Computed values

ZrO2:Y,V (9.38 and 9.38 cat%, respectively) in the monoclinic P21/c phase, zero pressure, one Zr26Y3V3O64 SQS; r2SCAN (remark: not checked against measurements; the polar phase is strongly distorted); energy relative to the polar Pca21 phase -16.5 meV per formula unit